First-principles data

When LaNi2PC (Cmcm, orthorhombic) is calculated with DFT (LDA), the near-Fermi-level density of states (DOS, window half-width ≈ 0.2 eV) is 0.806 states/eV per atom.

When TiIrHgAl intermetallic (F-43m, cubic) is calculated with DFT-r2SCAN, the near-Fermi-level density of states (DOS, window half-width ≈ 0.2 eV) is 0.478 states/eV per atom and the ⟨v_F⟩ is 2.580 10⁵ m/s.

We ran DFT-r2SCAN on Ba2In3Sn (Cm) (on the lattice of Sr2In3Sn) and found that its near-Fermi-level density of states (DOS, window half-width ≈ 0.2 eV) is 0.385 states/eV per atom, its free-carrier plasma energy averaged over all directions is 2.426 eV and its (ρλ)_avg over directions is 38.55 10⁻¹⁶ Ω m².

We ran DFT-HSE06 on IrCu7 intermetallic (P4/mmm, tetragonal) and found that its near-Fermi-level density of states (DOS, window half-width ≈ 0.2 eV) is 0.273 states/eV per atom.

When Ta2CrRu intermetallic (P4/mmm, tetragonal) is calculated with BLYP, the near-Fermi-level density of states (DOS, window half-width ≈ 0.2 eV) is 0.397 states/eV per atom and the ⟨v_F⟩ is 3.643 10⁵ m/s.

We ran MS-PBEl on TiTaCr4 intermetallic (F-43m, cubic) and found that its near-Fermi-level density of states (DOS, window half-width ≈ 0.2 eV) is 0.583 states/eV per atom.

When SrMgCuGa (R3m) is calculated with DFT-PBEsol, the near-Fermi-level density of states (DOS, window half-width ≈ 0.2 eV) is 0.634 states/eV per atom, the Hill-averaged shear modulus G_H is 21.23 GPa, the polycrystalline Young's modulus (Hill) is 53.91 GPa, the c11 is 99.12 GPa, the c12 is 26.73 GPa and the c13 is 22.10 GPa.

We ran LAK on AuAlS2 (I4/mcm) and found that its near-Fermi-level density of states (DOS, window half-width ≈ 0.2 eV) is 0.124 states/eV per atom.

When CuHSe (P-1, triclinic) is calculated with SCAN+rVV10, the near-Fermi-level density of states (DOS, window half-width ≈ 0.2 eV) is 0.587 states/eV per atom.

When HfTi2Se6 (hafnium titanium selenide) (R-3, rhombohedral) is calculated with DFT-PBEsol, the near-Fermi-level density of states (DOS, window half-width ≈ 0.2 eV) is 0.262 states/eV per atom.

When β-molybdenum monoboride (Cmcm, orthorhombic) ((100)-plane biaxial strain: +2.4%) is calculated with DFT-HSE06, the near-Fermi-level density of states (DOS, window half-width ≈ 0.2 eV) is 0.356 states/eV per atom, the ⟨v_F⟩ is 7.200 10⁵ m/s, the strain energy per atom is 23.75 meV atom⁻¹ and the average in-plane stress (tensile positive) is 15.07 GPa.

When BaAuGe3 (barium gold germanide) (I4mm, tetragonal) is calculated with DFT-r2SCAN, the near-Fermi-level density of states (DOS, window half-width ≈ 0.2 eV) is 0.230 states/eV per atom.

We ran mBEEF on LiFe2Si (lithium iron silicide) (Fm-3m, cubic) and found that its near-Fermi-level density of states (DOS, window half-width ≈ 0.2 eV) is 1.181 states/eV per atom, its ⟨v_F⟩ is 2.491 10⁵ m/s, its degree of spin polarisation around E_F is -84.33 % and its maximum local spin moment is 1.370 μ_B.

When SrPdCu4 (F-43m) is calculated with WC, the near-Fermi-level density of states (DOS, window half-width ≈ 0.2 eV) is 0.219 states/eV per atom.

We ran DFT-PBEsol on LaAuGa2Al4 intermetallic (P4/mmm, tetragonal) and found that its near-Fermi-level density of states (DOS, window half-width ≈ 0.2 eV) is 0.244 states/eV per atom, its Hill-averaged shear modulus G_H is 42.28 GPa, its polycrystalline Young's modulus (Hill) is 109.7 GPa, its c11 is 122.1 GPa, its c12 is 69.23 GPa and its c13 is 71.05 GPa.

When TiAgZnCd intermetallic (P4mm, tetragonal) is calculated with LAK, the near-Fermi-level density of states (DOS, window half-width ≈ 0.2 eV) is 0.675 states/eV per atom and the ⟨v_F⟩ is 4.014 10⁵ m/s.